Computed values

According to DFT (r2SCAN), a tin substitutional on bismuth in rhombohedral LuBiAl2O6 in R3, no. 146 (1 in 4) has a substitution energy of 0.42 eV.
According to PET-MAD-S 1.6 (machine-learned potential), a titanium substitutional on scandium (site 1 of 2) in monoclinic Y2Sc3N5 in C2/m, no. 12 (1 in 9) has a substitution energy of 0.55 eV.